Crystal, Space group, System, Theory, Remark, me* [m₀]
uranyl fluoride (UO2F2), "R-3m, #166", "free-standing 2D crystal, 3 monolayers", SOGGA, doubtful, 8.20
Mn2LiNaCl6, "R3, #146", -, DFT (LDA), -, 4.90
ZnGa2SnN4, Pmm2, -, DFT (r2SCAN), doubtful: the gap is so narrow that the bands may be inverted, 0.08
Al5InSe5S, "Cm, #8", -, rev-vdW-DF2, doubtful, 0.42
Mn2MgO8, "P-3m1, #164", "free-standing 2D crystal, 2 monolayers", r2SCAN+D3(BJ), doubtful, 3.83
ZrSnO3, "P4mm, #99", -, TASK, -, 0.34
BaSeAsPO8, "Cm, #8", -, DFT (PBEsol), -, 0.87
Al2Ga2PSbAs2, "Pm, #6", -, WC, -, 0.15